{"formula": "dyscrasite (Ag₃Sb)", "sg": "Pmm2", "case": "biaxially strained by +1% in the (001) plane, cell otherwise fixed", "xc": "SCAN", "electronic DOS in a window of about ±0.2 eV centered on the Fermi energy [states/eV per atom]": 0.276}
{"formula": "Pt₂Ga₃", "sg": "P3̄m1", "xc": "PBE", "remark": "doubtful", "electronic DOS in a window of about ±0.2 eV centered on the Fermi energy [states/eV per atom]": 0.232}
{"formula": "TiTaMo", "sg": "Imma", "xc": "PBE", "electronic DOS in a window of about ±0.2 eV centered on the Fermi energy [states/eV per atom]": 0.854}
{"formula": "HfVO₄", "sg": "Cmmm", "case": "-0.5% [001] uniaxial strain", "xc": "PBE", "electronic DOS in a window of about ±0.2 eV centered on the Fermi energy [states/eV per atom]": 0.524, "spin polarization ratio near the Fermi energy [%]": 100, "maximum site-projected spin moment [μB]": 1.029, "E(ε) − E(0) [meV per atom]": 0.345, "stress along the uniaxial loading direction (positive for tension) [GPa]": -1.423}
{"formula": "Pd₂InAl₃", "sg": "Fmm2", "xc": "WC", "electronic DOS in a window of about ±0.2 eV centered on the Fermi energy [states/eV per atom]": 0.406}
{"formula": "ZrTaTi₂Si₄", "sg": "Pmmm", "xc": "BLYP", "electronic DOS in a window of about ±0.2 eV centered on the Fermi energy [states/eV per atom]": 0.528}
{"formula": "TaSiC₂", "sg": "P6₃mc", "case": "pressurized to 5 GPa", "xc": "rev-vdW-DF2", "electronic DOS in a window of about ±0.2 eV centered on the Fermi energy [states/eV per atom]": 0.337}
{"formula": "ScAu₂", "sg": "P6/mmm", "case": "pressurized to 3 GPa", "xc": "revTPSS", "electronic DOS in a window of about ±0.2 eV centered on the Fermi energy [states/eV per atom]": 0.764, "average electron speed at the Fermi level [10⁵ m/s]": 4.404}
{"formula": "HfW", "sg": "Pm3̄m", "case": "+2.4% (110) biaxial strain", "xc": "LDA", "electronic DOS in a window of about ±0.2 eV centered on the Fermi energy [states/eV per atom]": 1.543, "average electron speed at the Fermi level [10⁵ m/s]": 5.024, "E(ε) − E(0) [meV per atom]": 14.50, "mean in-plane stress (negative in compression) [GPa]": 5.061}
{"formula": "B2 cobalt aluminide", "sg": "Pm3̄m", "xc": "WC", "electronic DOS in a window of about ±0.2 eV centered on the Fermi energy [states/eV per atom]": 0.419, "average electron speed at the Fermi level [10⁵ m/s]": 3.169}
{"formula": "gallium(III) phosphide (GaP)", "sg": "P6̄m2", "xc": "LDA", "electronic DOS in a window of about ±0.2 eV centered on the Fermi energy [states/eV per atom]": 0.393, "average electron speed at the Fermi level [10⁵ m/s]": 10.83, "energy difference ΔE with respect to the wurtzite phase [meV per atom]": 479.3}
{"formula": "AgNi₂Sb", "sg": "R3̄m", "case": "pressurized to 4.5 GPa", "xc": "PBEsol", "electronic DOS in a window of about ±0.2 eV centered on the Fermi energy [states/eV per atom]": 0.515}
{"formula": "perovskite-type Mn4C", "sg": "Pm-3m", "case": "-3% biaxial strain in the (111) plane, other dimensions held", "xc": "optB86b-vdW", "remark": "doubtful", "electronic DOS in a window of about ±0.2 eV centered on the Fermi energy [states/eV per atom]": 0.824, "spin polarization ratio near the Fermi energy [%]": 51.37, "maximum site-projected spin moment [μB]": 2.874, "E(ε) − E(0) [meV per atom]": 33.95, "mean in-plane stress (negative in compression) [GPa]": -18.31}
{"formula": "AgNSe₂", "sg": "Imm2", "xc": "r²SCAN+D3(BJ)", "electronic DOS in a window of about ±0.2 eV centered on the Fermi energy [states/eV per atom]": 0.421, "average electron speed at the Fermi level [10⁵ m/s]": 5.227}
{"formula": "Si2CGe", "sg": "P3m1", "xc": "LDA", "electronic DOS in a window of about ±0.2 eV centered on the Fermi energy [states/eV per atom]": 0.184}
{"formula": "HfV₂N₃", "sg": "I4/mmm", "xc": "r2SCAN", "electronic DOS in a window of about ±0.2 eV centered on the Fermi energy [states/eV per atom]": 0.574}
{"formula": "TiNbC₂", "sg": "R3̄m", "xc": "PBEsol", "electronic DOS in a window of about ±0.2 eV centered on the Fermi energy [states/eV per atom]": 0.312, "average electron speed at the Fermi level [10⁵ m/s]": 6.174}
{"formula": "HfWCN", "sg": "P3m1", "xc": "PW91", "electronic DOS in a window of about ±0.2 eV centered on the Fermi energy [states/eV per atom]": 0.362, "average electron speed at the Fermi level [10⁵ m/s]": 3.673}
{"formula": "α-stannous oxide", "sg": "P4/nmm", "case": "+0.5% (001) biaxial strain", "xc": "LDA", "electronic DOS in a window of about ±0.2 eV centered on the Fermi energy [states/eV per atom]": 0.046, "E(ε) − E(0) [meV per atom]": 0.407, "mean in-plane stress (negative in compression) [GPa]": 0.937}
{"formula": "LaRu₂Ge₂", "sg": "I4/mmm", "case": "+1% (110) biaxial strain", "xc": "PBE", "electronic DOS in a window of about ±0.2 eV centered on the Fermi energy [states/eV per atom]": 0.473, "E(ε) − E(0) [meV per atom]": 2.663, "mean in-plane stress (negative in compression) [GPa]": 2.139}
{"formula": "titanium(IV) sulfide (TiS₂)", "sg": "P3̄m1", "case": "+1.5% [112̄0] uniaxial strain", "xc": "WC", "remark": "doubtful", "electronic DOS in a window of about ±0.2 eV centered on the Fermi energy [states/eV per atom]": 0.184}
{"formula": "Hf₂Te₃S₃", "case": "2D slab, isotropic in-plane strain of +2%", "xc": "PBEsol", "electronic DOS in a window of about ±0.2 eV centered on the Fermi energy [states/eV per atom]": 0.210, "E(ε) − E(0) [meV per atom]": 4.598, "average in-plane stress σ_2D (+ tensile, − compressive) [N/m]": 1.323}
{"formula": "SnPtSe₄", "sg": "C2/m", "xc": "optB88-vdW", "electronic DOS in a window of about ±0.2 eV centered on the Fermi energy [states/eV per atom]": 0.058}
{"formula": "LaPt2Si", "sg": "R-3m", "case": "+2% uniaxial strain along [11-20]", "xc": "PBEsol", "electronic DOS in a window of about ±0.2 eV centered on the Fermi energy [states/eV per atom]": 0.442, "average electron speed at the Fermi level [10⁵ m/s]": 6.335, "E(ε) − E(0) [meV per atom]": 3.189, "stress along the uniaxial loading direction (positive for tension) [GPa]": 2.597}
{"formula": "Ge2S2SeTe", "sg": "P3m1", "xc": "vdW-DF-cx", "electronic DOS in a window of about ±0.2 eV centered on the Fermi energy [states/eV per atom]": 0.407}
{"formula": "NbW₂", "sg": "I4/mmm", "case": "-0.8% (001) biaxial strain", "xc": "PBE", "electronic DOS in a window of about ±0.2 eV centered on the Fermi energy [states/eV per atom]": 0.413, "E(ε) − E(0) [meV per atom]": 3.309, "mean in-plane stress (negative in compression) [GPa]": -3.823}
{"formula": "CuZnPb₂O₆", "sg": "R3", "xc": "PBEsol+D3(BJ)", "remark": "doubtful: the run may have ended in a false, metastable or unconverged electronic or spin state", "electronic DOS in a window of about ±0.2 eV centered on the Fermi energy [states/eV per atom]": 0.606, "maximum site-projected spin moment [μB]": 0.000}
{"formula": "NiZnInSb", "sg": "P3m1", "case": "+1% (0001) biaxial strain", "xc": "PBEsol", "electronic DOS in a window of about ±0.2 eV centered on the Fermi energy [states/eV per atom]": 0.399, "average electron speed at the Fermi level [10⁵ m/s]": 7.600, "E(ε) − E(0) [meV per atom]": 2.138, "mean in-plane stress (negative in compression) [GPa]": 1.639}
{"formula": "Ga₂PAs", "sg": "R3̄m", "xc": "PBEsol", "electronic DOS in a window of about ±0.2 eV centered on the Fermi energy [states/eV per atom]": 0.454, "average electron speed at the Fermi level [10⁵ m/s]": 8.384, "ħω_p (directional average) [eV]": 7.856, "in-plane Drude plasma frequency [eV]": 7.843, "c-axis unscreened plasma energy [eV]": 7.881, "product of resistivity and electron mean free path, averaged over directions [10⁻¹⁶ Ω m²]": 8.359}
{"formula": "SrZrPd₄Ga₄", "sg": "P4mm", "case": "-4.5% (001) biaxial strain", "xc": "r2SCAN", "electronic DOS in a window of about ±0.2 eV centered on the Fermi energy [states/eV per atom]": 0.603}
{"formula": "HfPtSi₂", "sg": "Pmc2₁", "case": "biaxially strained by -3.6% in the (010) plane, cell otherwise fixed", "xc": "r2SCAN", "electronic DOS in a window of about ±0.2 eV centered on the Fermi energy [states/eV per atom]": 0.437, "mean in-plane stress (negative in compression) [GPa]": -12.66}
{"formula": "PtAu₂CoSi₄", "sg": "Pm", "case": "at the lattice parameters of PtPd₂CoSi₄", "xc": "MS2", "electronic DOS in a window of about ±0.2 eV centered on the Fermi energy [states/eV per atom]": 0.354}